First-principles data

- ThCr2Si2-type SrCo2Si2(001) surface, spin-unpolarized: PBE surface energy 1.1 J/m2
- AcOs(010) surface (Cmcm, #63): PBE surface energy 0.5 J/m2
- SrCu2(10-11) surface (P6/mmm, #191): PBE surface energy 0.6 J/m2
- B2 TaRu(111) surface: PBE surface energy 2.1 J/m2
- Ba4Pd11Cd2(0001) surface (R-3m, #166): r²SCAN surface energy 0.3 J/m2
- PdPb2 (Fm-3m), (331) surface: r²SCAN+rVV10 surface energy 0.7 J/m2
- Ca2OsIr (Fm-3m), (110) surface: r²SCAN+rVV10 surface energy 0.1 J/m2
- LuPt2Si2(101) surface (I4/mmm, #139): r²SCAN+rVV10 surface energy 1.6 J/m2
- KIr2BeB(001) surface (I4mm, #107), another termination: r²SCAN surface energy 0.7 J/m2
- ZrCd3(100) surface (Pm-3m, #221): PBE surface energy 1.1 J/m2
- Li2PtSb(110) surface (F-43m, #216): r²SCAN+rVV10 surface energy 0.9 J/m2
- Ca2YMg4Ge4(121) surface (Immm, #71): r²SCAN surface energy 0.7 J/m2
- BaSm2PtO5 (P4/mbm), (201) surface: r²SCAN surface energy 1.4 J/m2
- ThGeSi(001) surface (I-4m2, #119): r²SCAN+rVV10 surface energy 1.0 J/m2
- CeZrReOs3(0001) surface (P-3m1, #164), another termination: PBE surface energy 2.0 J/m2
- A15 Mo3Al (Pm-3n), (100) surface: PBE surface energy 2.8 J/m2
- LiSrSF(101) surface (P4/nmm, #129): r²SCAN surface energy 0.8 J/m2
- Ba2NiSi3 (P-62m), (11-20) surface, no spin: r²SCAN surface energy 0.7 J/m2
- SrCuC (C2/m), (11-2) surface: r²SCAN surface energy 0.6 J/m2
- Au2Pb(111) surface (Fd-3m, #227): r²SCAN surface energy 0.6 J/m2
- Ho3Ir3Ga8(001) surface (Immm, #71): r²SCAN surface energy 1.2 J/m2
- LaRh3B2(001) surface (C2/m, #12): r²SCAN surface energy 1.4 J/m2
- ZnAl2Se2S2(001) surface (P-4m2, #115): r²SCAN+rVV10 surface energy 0.1 J/m2
- Mg2Au(103) surface (Pnma, #62): r²SCAN surface energy 1.0 J/m2